Calculations on cubic Sc6In2O(111) in Fm-3m, cubic (15.4 Å thick) with DFT (LDA) (remark: doubtful: it includes the strain energy of another functional's geometry) yield a specific surface energy of 1.49 J/m².
With BEEF-vdW, we obtain for monoclinic Cu2ZrTe3(001) in C2/m, monoclinic (14.3 Å thick) (remark: doubtful: it includes the strain energy of another functional's geometry) a specific surface energy of 0.35 J/m².
With DFT-HSE06, we obtain for monoclinic Sn6SSe5(010) in C2/m, monoclinic (6.3 Å thick) (remark: doubtful: it includes the strain energy of another functional's geometry) a specific surface energy of 0.49 J/m².
Calculations on rhombohedral CaRuGa2(11-20) in R-3m, rhombohedral (8.4 Å thick) with DFT-HSE06 (remark: doubtful: it includes the strain energy of another functional's geometry) yield a specific surface energy of 1.26 J/m².